Computed values

Calculations on a Si vacancy near the interface of SiO2 on 4H-SiC(11-20) (interface 2, 5.3 Å deep in SiC (4H polytype), site with C coordination number 4) with HSE06 (remark: one site in one model; this method missed its lab check) yield a (-1/-2) charge transition level above the VBM of 4H-SiC of 2.39 eV, an ε(-1/-2) relative to the conduction band minimum of 4H-SiC, measured downward of 0.75 eV, a defect level (-1/-2) above EV of a-SiO2 of 4.52 eV, a trap level (-1/-2) below EC of a-SiO2 of 2.96 eV, a (-2/-3) charge transition level above the VBM of 4H-SiC of 2.85 eV and an ε(-2/-3) relative to the conduction band minimum of 4H-SiC, measured downward of 0.28 eV.